Computed values

formula	case	method	remark	activation energy of the forward reaction [eV]	ETS − EFS [eV]
regular Hf-O bond near the interface of HfO2/nitrided SiO2 on Si(001)	1.1 Å into the amorphous SiO2 from interface 2, the first interface of SiO2 with HfO2, total charge 0, reaction: Hf-O + HF → Hf-F + H-O	HISS	one path at one site in one model; a doubtful saddle; may include a change elsewhere in the stack; no saddle lies above both ends; not checked against measurements	1.74	0.00